First-principles data

| Crystal | Space group | Theory | Hyperbolic bandwidth [eV] | Chroma | CIELAB L* | CIELAB a* | Color coordinate b* | Lowest principal plasma energy [eV] |
|---|---|---|---|---|---|---|---|---|
| Zn$_{2}$Ca | P6$_{3}$/mmc | r2SCAN | 0.00 | 2 | 86 | 1 | -2 | 4.57 |
| Bi$_{2}$MnZr$_{6}$ | P$\bar{6}$2m | r2SCAN | 0.00 | 6 | 77 | 1 | 6 | 1.03 |
| Co$_{2}$Fe | P4/mmm | r2SCAN | 0.00 | 3 | 76 | 3 | -1 | 6.99 |
| W$_{2}$Ti$_{2}$C$_{3}$ | C2/m | r2SCAN | 0.00 | 3 | 77 | 0.00 | 2.7 | 3.34 |
| ThMn4Al8 | I4/mmm | r2SCAN | 0.00 | 0.0 | 79 | 0.00 | 0.0 | 2.44 |
| W$_{2}$N | P6$_{3}$/mmc | r2SCAN | 0.00 | 5 | 74 | 1 | 5 | 5.48 |
| Sn$_{4}$LiTe$_{7}$ | P$\bar{3}$m1 | r2SCAN+rVV10 | 0.00 | 9 | 67 | 5 | -7 | 1.69 |
| ZrAl3-type InPd$_{3}$ | - | r2SCAN | 0.00 | 6.6 | 84 | 0.00 | 7 | 3.14 |
| Ta$_{6}$O | C2/m | r2SCAN | 0.00 | 5 | 78.7 | 0.00 | 5 | 3.13 |
| TiTe5 | Cmcm | r2SCAN | 0.00 | 3 | 74 | 0.00 | 3 | 0.34 |
| RhYGe$_{2}$ | Immm | r2SCAN | 0.00 | 1 | 74 | -1 | 0.0 | 1.93 |
| Pd$_{3}$Ge$_{4}$ | R$\bar{3}$m | r2SCAN+rVV10 | 0.00 | 1 | 81 | 1 | -1 | 5.34 |
| Ni$_{7}$As | Fm$\bar{3}$m | r2SCAN | 0.00 | 1 | 84 | 0.00 | 1 | 4.22 |
| BiNbTi$_{2}$ | P4/mmm | r2SCAN | 0.00 | 3 | 79 | -1 | 2 | 3.42 |
| La2Cu2Sn | Cmmm | r2SCAN | 0.00 | 2 | 76 | 0.00 | -2 | 2.94 |
| Zn$_{3}$Hf$_{2}$ | I4/mmm | r2SCAN | 0.00 | 8 | 77 | 3 | 7 | 3.29 |
| BiSnHo | Cmcm | r2SCAN+rVV10 | 0.00 | 2 | 78.1 | 1 | 2 | 3.08 |
| AlAuY$_{2}$ | Fm$\bar{3}$m | r2SCAN | 0.00 | 2 | 73.7 | -2 | 0.0 | 4.11 |
| PtYGe | Pnma | r2SCAN | 0.00 | 5 | 71 | -1 | 5 | 3.62 |
| Th$_{3}$Si$_{2}$ | P4/mbm | r2SCAN | 0.00 | 4 | 83 | 0.00 | 4 | 2.73 |
| A15 Nb3Si | Pm-3n | r2SCAN | 0.00 | 5 | 80 | -2 | 4 | 4.00 |
| La$_{3}$SiN | Pnma | r2SCAN+rVV10 | 0.00 | 5 | 74 | -2 | 5 | 2.20 |
| LaPdSn | P-62m | r2SCAN | 0.00 | 3 | 76.9 | 1 | 3 | 1.65 |
| Co$_{4}$FePr | P$\bar{6}$m2 | r2SCAN | 0.00 | 1 | 82 | -1 | 1 | 3.32 |